Calculated properties

YHf4Mn5 in No. 123 was studied in PBEsol+DMFT, where its largest screened d-shell local moment in the paramagnetic phase equals 1.700 Bohr magnetons, its largest instantaneous d-electron local moment equals 2.480 Bohr magnetons and its ratio of the quasiparticle effective mass to the band mass equals 2.326.
HfAl4C5 in No. 166 was studied in SevenNet-l3i5 (machine-learned potential), where its bulk elastic modulus equals 182 GPa.
Within PBEsol+D3(BJ), BaZnInGa2 in No. 44 is found to have a formation energy from the elements of -0.43 eV per atom.
Ti2CrRuN4 in P-6m2 was studied in DFT (PBEsol), where its mean atomic volume equals 9.1 Å³/atom.
Within r2SCAN meta-GGA, Rh2CuAl3 in No. 123 is found to have a single-crystal elastic constant C33 of 258.5 GPa, a single-crystal elastic constant C44 of 119.0 GPa, a ν_H of 0.274, a polycrystalline P-wave velocity of 6.523 km s⁻¹, an aggregate shear-wave velocity V_S of 3.637 km s⁻¹ and a Debye temperature from elastic constants of 511.2 K.
Within r2SCAN meta-GGA, HfTa2Ir3Zn6 in Cmm2 is found to have a calculated band gap of 0.00 eV.
Within DFT (PBEsol), Cd2Zn3SSe4 in No. 160 is found to have a formation energy from the elements of -0.62 eV per atom.
Within DFT-LDA, 1T-NbS2 in No. 164 is found to have a N(E) within ~0.2 eV of E_F of 0.573 states/eV per atom and an average band velocity magnitude at E_F of 4.632 10⁵ m/s.